DFT results

Crystal	Case	Functional	Remark	Result
a parallel bilayer of SnSe2 on GaSe midway between AbbA BcA and AbbA CaB stacking	sites lettered from the bottom, anions in capitals, strained to a common lattice	rev-vdW-DF2	not checked against measurements	change in electrostatic potential from the bottom vacuum to the top vacuum -76.7 mV
an antiparallel bilayer of PtSe2 in AbC AcB stacking	at -2% biaxial strain, sites lettered from the bottom, anions in capitals	optB86b-vdW	not checked against measurements	change in electrostatic potential from the bottom vacuum to the top vacuum 80.1 mV; interlayer C-mode frequency (rigid-layer approximation) 17.4 cm-1; interlayer breathing mode of rigid layers 25.5 cm-1; average electrostatic potential at the top-layer atoms relative to the bottom-layer atoms 68.1 mV
parallel bilayer of PtSe2 on SnS2 midway between AbC AbC and AbC BcA stacking	stacking order: bottom → top, anions: uppercase, in-plane lattices: strained to match	rev-vdW-DF2	not checked against measurements	change in electrostatic potential from the bottom vacuum to the top vacuum 34.5 mV
parallel bilayer of SnSe2 on HfSe2 in AbC CaB stacking	stacking order: bottom → top, anions: uppercase, in-plane lattices: strained to match	rev-vdW-DF2	not checked against measurements	change in electrostatic potential from the bottom vacuum to the top vacuum 75.8 mV
R-type (parallel) bilayer InSe with the stacking sequence AbbA BccB	-1% in-plane biaxial strain, sites labeled bottom to top, uppercase for anions and lowercase for cations	HSE06-D3(BJ) on r2SCAN+rVV10 geometries	not checked against measurements	change in electrostatic potential from the bottom vacuum to the top vacuum -3.4 mV
R-type (parallel) bilayer GaS with the stacking sequence AbbA BccB	anion positions in capital letters, lowest atomic plane first	rev-vdW-DF2	not checked against measurements	change in electrostatic potential from the bottom vacuum to the top vacuum -16.4 mV; interlayer C-mode frequency (rigid-layer approximation) 16.2 cm-1; interlayer breathing mode of rigid layers 30.3 cm-1; average electrostatic potential at the top-layer atoms relative to the bottom-layer atoms -16.5 mV
antiparallel stack of one upper ZrSe2 layer and one lower GaSe layer with the AbbA BaC stacking pattern	stacking order: bottom → top, anions: uppercase, in-plane lattices: strained to match	rev-vdW-DF2	not checked against measurements	change in electrostatic potential from the bottom vacuum to the top vacuum -39.3 mV; interlayer C-mode frequency (rigid-layer approximation) 10.9 cm-1; interlayer breathing mode of rigid layers 28.2 cm-1
WSe2 monolayer covered by a parallel-oriented MoSe2 monolayer in AbA CaC registry	stacking order: bottom → top, anions: uppercase, in-plane lattices: strained to match	rev-vdW-DF2	not checked against measurements	change in electrostatic potential from the bottom vacuum to the top vacuum 12.9 mV; interlayer C-mode frequency (rigid-layer approximation) 16.2 cm-1; interlayer breathing mode of rigid layers 27.5 cm-1
bilayer of α-In2Se3 (fourfold side down) in AbBcA AbBcA stacking	anion positions in capital letters, lowest atomic plane first	HSE06-D3(BJ) on r2SCAN+rVV10 geometries	not checked against measurements; a layer's own planes slip at some shifts, so it may keep its form only by symmetry	change in electrostatic potential from the bottom vacuum to the top vacuum -2785.1 mV
a parallel bilayer of WSe2 in AbA BcB stacking	at +4% biaxial strain, sites lettered from the bottom, anions in capitals	optB86b-vdW	not checked against measurements	change in electrostatic potential from the bottom vacuum to the top vacuum -65.8 mV; interlayer C-mode frequency (rigid-layer approximation) 15.5 cm-1; interlayer breathing mode of rigid layers 25.9 cm-1; splitting between the two highest valence bands at K 74 meV; average electrostatic potential at the top-layer atoms relative to the bottom-layer atoms -65.0 mV
a bilayer of WSSe (S-W-Se from the bottom) on MoSSe (S-Mo-Se from the bottom) in AbA AbA stacking	sites lettered from the bottom, anions in capitals, strained to a common lattice	HSE06-D3(BJ) on r2SCAN+rVV10 geometries	not checked against measurements	change in electrostatic potential from the bottom vacuum to the top vacuum 1507.2 mV
0°-aligned HfS2-on-ZrS2 heterobilayer with AbC-BcA stacking order	stacking order: bottom → top, anions: uppercase, in-plane lattices: strained to match	optB86b-vdW	not checked against measurements	change in electrostatic potential from the bottom vacuum to the top vacuum 16.5 mV; interlayer C-mode frequency (rigid-layer approximation) 11.1 cm-1; interlayer breathing mode of rigid layers 34.4 cm-1
antiparallel bilayer of PtSe2 on HfSe2 in AbC CbA stacking	stacking order: bottom → top, anions: uppercase, in-plane lattices: strained to match	rev-vdW-DF2	not checked against measurements	change in electrostatic potential from the bottom vacuum to the top vacuum 124.7 mV
bilayer van der Waals heterostructure of SnS2 on GaSe in the antiparallel AbbA CbA configuration	stacking order: bottom → top, anions: uppercase, in-plane lattices: strained to match	rev-vdW-DF2	not checked against measurements	change in electrostatic potential from the bottom vacuum to the top vacuum -143.2 mV; interlayer C-mode frequency (rigid-layer approximation) 17.7 cm-1; interlayer breathing mode of rigid layers 28.0 cm-1
bilayer of α-In2Se3-type Ga2S3 (fourfold side down) in AbBcA CbBaC stacking	anion positions in capital letters, lowest atomic plane first	optB86b-vdW	not checked against measurements	change in electrostatic potential from the bottom vacuum to the top vacuum -2813.5 mV; interlayer C-mode frequency (rigid-layer approximation) 15.7 cm-1; interlayer breathing mode of rigid layers 28.7 cm-1
bilayer SnSe2 (antiparallel, AbC AcB stacking)	-2% in-plane biaxial strain, sites labeled bottom to top, uppercase for anions and lowercase for cations	optB86b-vdW	not checked against measurements	change in electrostatic potential from the bottom vacuum to the top vacuum 23.9 mV; interlayer C-mode frequency (rigid-layer approximation) 17.1 cm-1; interlayer breathing mode of rigid layers 26.6 cm-1; average electrostatic potential at the top-layer atoms relative to the bottom-layer atoms 28.9 mV
antiparallel bilayer of PtS2 on H-MoTe2 midway between AbA BaC and AbA CbA stacking	stacking order: bottom → top, anions: uppercase, in-plane lattices: strained to match	rev-vdW-DF2	not checked against measurements	change in electrostatic potential from the bottom vacuum to the top vacuum -322.0 mV
WS2 (4 ML, layer sequence AbA BcB CbC BaB)	anion positions in capital letters, lowest atomic plane first	HSE06-D3(BJ) on r2SCAN+rVV10 geometries	not checked against measurements	change in electrostatic potential from the bottom vacuum to the top vacuum -96.9 mV; vertical electric polarisation P_2D (upwards taken as positive) -0.858 pC/m
4-layer MoS2 with mixed 3R/2H stacking (AbA BcB CbC AcA)	anion positions in capital letters, lowest atomic plane first	HSE06-D3(BJ) on r2SCAN+rVV10 geometries	not checked against measurements	change in electrostatic potential from the bottom vacuum to the top vacuum 0.0 mV; vertical electric polarisation P_2D (upwards taken as positive) 0.000 pC/m
stack of MoS2, MoS2 and WS2 (bottom to top) in AbA CaC BcB stacking	stacking order: bottom → top, anions: uppercase, in-plane lattices: strained to match	HSE06-D3(BJ) on r2SCAN+rVV10 geometries	not checked against measurements	change in electrostatic potential from the bottom vacuum to the top vacuum 124.0 mV; vertical electric polarisation P_2D (upwards taken as positive) 1.098 pC/m
a parallel bilayer of PtSe2 on HfS2 midway between AbC AbC and AbC BcA stacking	sites lettered from the bottom, anions in capitals, strained to a common lattice	HSE06-D3(BJ) on r2SCAN+rVV10 geometries	not checked against measurements	change in electrostatic potential from the bottom vacuum to the top vacuum -22.8 mV
antiparallel bilayer of H-WTe2 on H-MoTe2 midway between AbA BaB and AbA CbC stacking	stacking order: bottom → top, anions: uppercase, in-plane lattices: strained to match	HSE06-D3(BJ) on r2SCAN+rVV10 geometries	not checked against measurements	change in electrostatic potential from the bottom vacuum to the top vacuum 26.5 mV
AbbA CaB-stacked parallel ZrS2-on-GaSe heterobilayer	stacking order: bottom → top, anions: uppercase, in-plane lattices: strained to match	HSE06-D3(BJ) on r2SCAN+rVV10 geometries	not checked against measurements	change in electrostatic potential from the bottom vacuum to the top vacuum 19.1 mV
a bilayer of H-MoSTe (S-Mo-Te from the bottom) on WSe2 in AbA BaB stacking	sites lettered from the bottom, anions in capitals, strained to a common lattice	HSE06-D3(BJ) on r2SCAN+rVV10 geometries	not checked against measurements	change in electrostatic potential from the bottom vacuum to the top vacuum 1519.7 mV